NH$_2$NH on Ir(211) with 12.8 preadsorbed F atoms per nm², 1.09 nm² cell
functional: rev-vdW-DF2
minimum adsorbate–surface N–Ir distance: 1.96 Å
maximum N-H bond length within the adsorbate: 1.08 Å
N–N bond distance in the adsorbate: 1.26 Å